Computed values

crystal; symmetry; case; theory; remark; result
antiperovskite Mn3SnN; Pm-3m; dilute Si solute; DFT (r2SCAN); it replaces Sn; "solution energy referenced to the solute chemical potential at saturation 1.19 eV; volume change of the host lattice -8.7 Å³ per solute atom"
Sc4IrZnGa2 (0001) surface; R-3m; terminated by a half-occupied layer of Zn, with Sc beneath; DFT (r2SCAN); -; azimuthally averaged tensile surface stress 1.2 N/m
SrZn2Ge2 (103) surface; I4/mmm; Zn-terminated, with Ge beneath; DFT (r2SCAN); -; azimuthally averaged tensile surface stress 2.0 N/m
Ba3AlF9; Pnma; vacancy on the fluorine sublattice, Wyckoff position 4c at (0.36, 0.25, 0.65), growth conditions giving the defect its lowest formation energy; r2SCAN with HSE06 band edges; -; ΔHf (EF = E_VBM + Eg/2) -0.97 eV